Calculated properties

Within r²SCAN+D3(BJ), the Bi_As defect in Sb3AsSe6 [P21/m] (site fraction 1/4) is found to have a lattice constant a of 11.84 Å, a lattice constant b of 3.947 Å, a lattice constant c of 12.46 Å, a mean distance from the doped site to its 3 nearest neighbours of 2.830 Å and a change in volume per atom of 0.581 %.

SnPtS3Se [Cm] was studied in r²SCAN+D3(BJ), where its lattice constant a equals 13.15 Å, its lattice constant b equals 3.634 Å and its lattice constant c equals 6.288 Å.

Within r²SCAN, the Zr_Hf defect (site 1 of 5) in ordered Hf3In0.75Ga0.25 [P4/mmm] (site fraction 1/24) is found to have a lattice constant a of 4.387 Å, a lattice constant c of 17.53 Å, a mean distance from the doped site to its 12 nearest neighbours of 3.123 Å and a change in volume per atom of 0.160 %.

The Na_Ag defect in AgGeTaO5 [C2/c] (site fraction 1/4) was studied in r²SCAN, where its lattice constant a equals 6.906 Å, its lattice constant b equals 8.976 Å, its lattice constant c equals 7.456 Å, its mean distance from the doped site to its 7 nearest neighbours equals 2.530 Å and its change in volume per atom equals -0.526 %.

Within r²SCAN, the Al_Si defect in TaIrSi [Pnma] (site fraction 1/8) is found to have a lattice constant a of 6.408 Å, a lattice constant b of 3.798 Å, a lattice constant c of 7.282 Å, a mean distance from the doped site to its 9 nearest neighbours of 2.607 Å and a change in volume per atom of 0.663 %.

Within r²SCAN, stannite-type copper cadmium tin sulfide is found to have a lattice constant a of 5.584 Å and a lattice constant c of 10.88 Å. As measured, it has a = 5.586 Å (298 K).

Within r²SCAN, SnGeSi3 [R-3m] is found to have a lattice constant a of 4.040 Å and a lattice constant c of 49.65 Å.

The Si_Ge defect (12-fold site) in LaGe3 [R-3m] (2.78% Si doping) was studied in r²SCAN (remark: doubtful: the k-mesh, or the interpolation on it, may be too coarse), where its lattice constant a equals 6.436 Å and its lattice constant c equals 21.97 Å.

The Fe_Cu defect in cupric oxide [I4/m] (site fraction 1/16) was studied in r²SCAN, where its lattice constant a equals 6.908 Å, its lattice constant c equals 3.883 Å and its mean distance from the doped site to its 4 nearest neighbours equals 1.955 Å.

Within r²SCAN, the Cu_Zn defect (site 1 of 6) in Mg2Zn6S7Se [Cm] (site fraction 1/12) is found to have a lattice constant a of 26.33 Å, a lattice constant b of 3.857 Å, a lattice constant c of 6.704 Å, a mean distance from the doped site to its 4 nearest neighbours of 2.341 Å and a change in volume per atom of -0.714 %.

Within r²SCAN, Nb2BAs [P63/mmc] is found to have a lattice constant a of 3.385 Å, a lattice constant c of 12.01 Å, a density of 7.565 g/cm³, a mean distance to the nearest neighbour of 2.386 Å and a shortest distance between two atoms of 2.297 Å.

Within r²SCAN, a substitutional vanadium impurity at the Si site in AlSiCN [P3m1] (site fraction 1/18) is found to have a lattice constant a of 3.098 Å, a lattice constant c of 5.027 Å, a mean distance from the doped site to its 4 nearest neighbours of 1.940 Å and a change in volume per atom of 0.558 %.